Calculated properties

N4Sc3Ta [#194], gap: HSE06 by r2SCAN, with independent particles => thickness for an optical density of 3 at 193 nm 67 nm, film's refractive index n at 193 nm 2.53, film's extinction coefficient k at 193 nm 1.54
As5Sc6Te [#12], gap: HSE06 by r2SCAN, with independent particles => thickness for an optical density of 3 at 193 nm 58 nm, film's refractive index n at 193 nm 1.84, film's extinction coefficient k at 193 nm 1.83
PrTl2 [Cmmm], gap: HSE06 by r2SCAN, with independent particles => thickness for an optical density of 3 at 193 nm 65 nm, film's refractive index n at 193 nm 0.79, film's extinction coefficient k at 193 nm 1.78
Ta3Te2 [#139], gap: HSE06 by r2SCAN+rVV10, with independent particles => thickness for an optical density of 3 at 193 nm 40 nm, film's refractive index n at 193 nm 1.63, film's extinction coefficient k at 193 nm 2.69
Ag6InMg2 [#136], gap: HSE06 by r2SCAN, with independent particles => thickness for an optical density of 3 at 193 nm 92 nm, film's refractive index n at 193 nm 0.88, film's extinction coefficient k at 193 nm 1.23
Mo3Si4 [#139], gap: HSE06 by r2SCAN, with independent particles => thickness for an optical density of 3 at 193 nm 32 nm, film's refractive index n at 193 nm 2.71, film's extinction coefficient k at 193 nm 3.17
Co3InSn2 [#191], gap: HSE06 by PBEsol, with independent particles => thickness for an optical density of 3 at 193 nm 44 nm, film's refractive index n at 193 nm 1.40, film's extinction coefficient k at 193 nm 2.46
CoV3 [#223], gap: HSE06 by r2SCAN+rVV10, with independent particles => thickness for an optical density of 3 at 193 nm 43 nm, film's refractive index n at 193 nm 0.89, film's extinction coefficient k at 193 nm 2.61